Simulation summary

Within PW6B95-D3(BJ)//ωB97X-D3(BJ), gas-phase ligand exchange between HfH(CH3O)3 and AlH3 to form HfH2(CH3O)2 and AlH2(CH3O) (remark: not checked against measurements) is found to have an enthalpy of reaction at 298 K of 48.2 kJ/mol.

Within ωB97M-V//ωB97X-D3(BJ), vapor-phase SiCl2 insertion into a bond of Ti(CH3)Cl3 producing Ti(SiCl3)(CH3)Cl2 (remark: this method missed its lab check on transition metals' reaction enthalpies) is found to have an enthalpy of reaction at 298 K of -53.1 kJ/mol, a Gibbs free energy of reaction at 100 °C and 1 bar of 6.8 kJ/mol, a Gibbs free energy of reaction at 200 °C and 1 bar of 24.5 kJ/mol, a Gibbs free energy of reaction at 300 °C and 1 bar of 42.4 kJ/mol and a Gibbs free energy of reaction at 400 °C and 1 bar of 60.3 kJ/mol.

Within ωB97M-V//ωB97X-D3(BJ), the gas-phase addition reaction between Nb((CH3)3CN)(N(CH3)2)3 and BCl3 that gives Nb(BCl2NC(CH3)3)(N(CH3)2)3Cl (remark: not checked against measurements; a species has a lower, rearranged form) is found to have an enthalpy of reaction at 298 K of -153.2 kJ/mol, a Gibbs free energy of reaction at 100 °C and 1 bar of -77.1 kJ/mol, a Gibbs free energy of reaction at 200 °C and 1 bar of -57.2 kJ/mol, a Gibbs free energy of reaction at 300 °C and 1 bar of -37.5 kJ/mol and a Gibbs free energy of reaction at 400 °C and 1 bar of -18.1 kJ/mol.

Within ωB97M-V//ωB97X-D3(BJ), the vapor-phase conversion of IrCl3 and N2O to IrOCl3 and N2 via oxygen transfer (remark: this method missed its lab check on transition metals' reaction enthalpies; strong spin-orbit coupling is left out) is found to have an enthalpy of reaction at 298 K of -197.1 kJ/mol, a Gibbs free energy of reaction at 100 °C and 1 bar of -189.1 kJ/mol, a Gibbs free energy of reaction at 200 °C and 1 bar of -187.0 kJ/mol, a Gibbs free energy of reaction at 300 °C and 1 bar of -185.0 kJ/mol and a Gibbs free energy of reaction at 400 °C and 1 bar of -183.0 kJ/mol.

Within r2SCAN-D4//ωB97X-D3(BJ), gas-phase ligand exchange between TaH2F3 and AlH3 to form TaH3F2 and AlH2F (remark: not checked against measurements) is found to have an enthalpy of reaction at 298 K of -9.1 kJ/mol.

Within ωB97M-V//ωB97X-D3(BJ), gas-phase ligand exchange between IrH2F4 and BH3 to form IrH3F3 and BH2F (remark: not checked against measurements; a species has a lower, rearranged form; strong spin-orbit coupling is left out; a species is a high-lying quartet, not what would really form) is found to have an enthalpy of reaction at 298 K of -79.9 kJ/mol, a Gibbs free energy of reaction at 100 °C and 1 bar of -88.3 kJ/mol, a Gibbs free energy of reaction at 200 °C and 1 bar of -90.2 kJ/mol, a Gibbs free energy of reaction at 300 °C and 1 bar of -91.9 kJ/mol and a Gibbs free energy of reaction at 400 °C and 1 bar of -93.6 kJ/mol.

vapor-phase GeH2 insertion into a bond of SiH2I2 producing GeH3SiHI2 was studied in PBE0-D3(BJ)//ωB97X-D3(BJ), where its enthalpy of reaction at 298 K equals -197.7 kJ/mol.

the gas-phase insertion B(CH3)3 + GeH2 → CH3B(CH3)GeH2CH3 was studied in ωB97M-V//ωB97X-D3(BJ), where its enthalpy of reaction at 298 K equals -117.7 kJ/mol, its Gibbs free energy of reaction at 100 °C and 1 bar equals -65.5 kJ/mol, its Gibbs free energy of reaction at 200 °C and 1 bar equals -51.7 kJ/mol, its Gibbs free energy of reaction at 300 °C and 1 bar equals -38.2 kJ/mol and its Gibbs free energy of reaction at 400 °C and 1 bar equals -24.9 kJ/mol.